DFT results

When As1 Mn1 O8 Y2 [I-4m2, no. 119] is calculated with r2SCAN+U, the band-gap shift per unit pressure is 10.0 meV/GPa, the calculated volume deformation potential of the band gap aV is -1.34 eV, the calculated slope of the minimum direct gap vs. ln(V/V0) is -1.40 eV, the d(log moment)/d(log volume) is 0.23 and the incompressibility K is 134 GPa.
When corundum-type indium sesquioxide is calculated with r²SCAN, the band-gap shift per unit pressure is 37.2 meV/GPa, the calculated volume deformation potential of the band gap aV is -6.46 eV, the calculated slope of the minimum direct gap vs. ln(V/V0) is -6.05 eV and the incompressibility K is 173 GPa. Experimentally, it has a bulk modulus of 215.1 GPa (hexagonal).
We ran r2SCAN+rVV10 on C₁₂H₁₄FeN₄O₆ [P-1, no. 2] and found that its band-gap shift per unit pressure is -47.9 meV/GPa, its calculated volume deformation potential of the band gap aV is 0.67 eV, its calculated slope of the minimum direct gap vs. ln(V/V0) is 0.65 eV, its d(log moment)/d(log volume) is -0.01 and its incompressibility K is 14.0 GPa.
We ran r²SCAN on Al1 As1 S1 Zn1 [R3m, no. 160] and found that its band-gap shift per unit pressure is 42.1 meV/GPa, its calculated volume deformation potential of the band gap aV is -3.14 eV, its calculated slope of the minimum direct gap vs. ln(V/V0) is -3.14 eV and its incompressibility K is 74.5 GPa.
We ran r2SCAN+rVV10 on alpha-palladium dichloride and found that its band-gap shift per unit pressure is -26.4 meV/GPa, its calculated volume deformation potential of the band gap aV is 0.45 eV, its calculated slope of the minimum direct gap vs. ln(V/V0) is 0.75 eV and its incompressibility K is 17.2 GPa.
We ran r2SCAN+rVV10 on Cs3BeBr5 [I4/mcm] and found that its band-gap shift per unit pressure is 212 meV/GPa, its calculated volume deformation potential of the band gap aV is -3.23 eV, its calculated slope of the minimum direct gap vs. ln(V/V0) is -3.05 eV and its incompressibility K is 15.2 GPa.
We ran r²SCAN on lanthanum yttrium silver sulfide (La₂YAgS₅) [Cmc2₁, no. 36] and found that its band-gap shift per unit pressure is -37.0 meV/GPa, its calculated volume deformation potential of the band gap aV is 2.80 eV, its calculated slope of the minimum direct gap vs. ln(V/V0) is 2.67 eV and its incompressibility K is 75.7 GPa.
When C₇H₅AgN₂ [P2₁/c, no. 14] is calculated with r2SCAN+rVV10, the band-gap shift per unit pressure is -238 meV/GPa, the calculated volume deformation potential of the band gap aV is 3.96 eV, the calculated slope of the minimum direct gap vs. ln(V/V0) is 2.78 eV and the incompressibility K is 16.7 GPa.